Task: estimate the harmonic transition-state theory on rev-vdW-DF2 result for the reaction Si2H6* → SiH3SiH2* + H* on Si-terminated NiSi2(111) precovered with 5.2 CH2CHCH2 per nm² (1.15 nm² cell) (remark: this method missed its lab check on clean surfaces' barriers; the surface itself rearranges; the layer rearranges into a lower form than its reference; the layer has a lower arrangement that the search missed; counts from the reactant's rearranged layer; the search may have missed a lower arrangement of the layer).
Answer: decadic logarithm of the forward rate coefficient in s⁻¹ at 200 °C -3.9, decadic logarithm of the forward rate coefficient in s⁻¹ at 300 °C -1.0 and decadic logarithm of the forward rate coefficient in s⁻¹ at 400 °C 1.1

Q: What does r2SCAN + one-dimensional multiphonon theory with HSE06 coupling give for a Ge(Hf) center in HZO in Pc (total spin moment of 0 μB in the 0 charge state and 1 μB in the -1 charge state) (remark: one charge is never the lowest (negative U); one vibration describes it poorly; the host also self-traps holes; other routes probably dominate; such values missed their lab check badly, and real capture can be far faster)?
A: The direct NMP hole capture cross section, 300 K, charge state -1 is 1.3e-22 cm².

Task: estimate the LAK with a full core hole on r2SCAN geometries result for an O atom (neighbours Zn at 1.93 Å (which has 4 O), Zn at 1.96 Å (5 O), In at 2.01 Å (5 O), Zn at 2.07 Å (5 O)) in amorphous indium-zinc oxide (2:1 In:Zn) (pristine, quenched model 2, 1 eV broadening, energies calibrated against the measured ZnO peak) (remark: not checked against measurements; a learned potential made the glass).
Answer: absolute height of the 1st of 3 peaks in the oxygen K-edge absorption spectrum 0.96 Mb, σ_abs at O K-edge peak 2 of 3 0.80 Mb and σ_peak (O K-edge XAS, peak 3 of 3) 0.41 Mb

Task: estimate the r2SCAN-D4//ωB97X-D3(BJ) result for the gas-phase protolysis Sn(NH2)2Cl2 + NH3 → Sn(NH2)3Cl + HCl.
Answer: molar reaction enthalpy Δ_rH at T = 298 K 84.3 kJ/mol